{"compound": "Mn₄Co₈ZnIn₃", "space_group": "Pm3̄m, #221", "method": "HISS", "calculated bandgap [eV]": 0.00}
{"compound": "erbium oxyfluoride", "space_group": "R3̄m, #166", "method": "r2SCAN+D3(BJ)", "max. atomic spin moment m_s [μB]": 2.924}
{"compound": "Cs₂AuH₅", "space_group": "I4mm, #107", "method": "r2SCAN", "m_e* [m₀]": 0.78}
{"compound": "Pb₇Bi₃O₂", "space_group": "I4/mmm, #139", "method": "vdW-DF-C09", "remark": "doubtful", "average DOS within approximately ±0.4 eV of the Fermi level [states/eV per atom]": 0.319}
{"compound": "Rh₄Co₅Ni", "space_group": "P6̄m2, #187", "method": "MS-B86bl", "net spin moment [μ_B/atom]": 1.14}
{"compound": "tungsten disulfide", "system": "sheet", "method": "PBEsol", "E_vac − E_CBM [eV]": 3.80}
{"compound": "NaMg5", "space_group": "P6/mmm", "method": "HSE06", "atomic volume [Å³ per atom]": 27.1}
{"compound": "NpRh₂Ge₂", "space_group": "I4/mmm, #139", "system": "[001] axis strained uniaxially by +3%", "method": "HSE06", "net spin moment [μ_B/atom]": 0.85}
{"compound": "Ti₄Ag₃Au₅", "space_group": "I4mm, #107", "method": "PBEsol", "atomic volume [Å³ per atom]": 16.7}
{"compound": "ordered CdS₀.₅Te₀.₅", "space_group": "R3m, #160", "method": "Stillinger-Weber (force field)", "atomic volume [Å³ per atom]": 29.1}
{"compound": "MnGa2Se4", "space_group": "I-4", "method": "HSE06", "threshold energy for strong absorption (10 per micrometer) [eV]": 3.623, "R at 589 nm [%]": 19.52, "refractive index at 589 nm": 2.583, "imaginary part of the refractive index at 589 nm": 0.000, "refractive index at 193 nm": 2.442, "imaginary part of the refractive index at 193 nm": 1.748}
{"compound": "MgHfPtZn", "space_group": "P4₂/mmc, #131", "system": "+3.6% (001) biaxial strain", "method": "HSEsol+SOC", "calculated bandgap [eV]": 0.00}